Computed values

[rev-vdW-DF2] clean Si(111)-2×2 with adatoms, band of the bend of SiH bonded to four Si (2 modes per cell) at the reacting site after the step PH3(g) → PH2* + H* (at an adatom and the nearest rest atom (bare Si and bare Si)), 1.5 nm² cell (remark: the product may have lower forms): mean harmonic wavenumber weighted by IR intensity = 542 cm-1